According to DFT-PBEsol, Sb_{Se} (site 1 of 2) in a sheet of Zr3S2Se4 (1/12 substitution) (remark: doubtful) has a substitution energy of 2.4 eV.

At the WC level, Sn_{In} (8-fold site) in AlInAs2 (space group Amm2, orthorhombic) (1/12 substitution) (remark: doubtful: it includes the strain energy of another functional's geometry) shows a substitution energy of 0.0 eV.

At the MACE-MPA-0 (machine-learned potential) level, In_{Cd} (site 2 of 2) in ZnCd2Se3 (space group P3m1, trigonal) (1/8 substitution) shows a substitution energy of 0.5 eV.

At the DFT-r2SCAN level, Pd_{Ag} (14-fold site) in Cu4Ag8La (space group C2/m, monoclinic) (1/16 substitution) shows a substitution energy of -0.6 eV.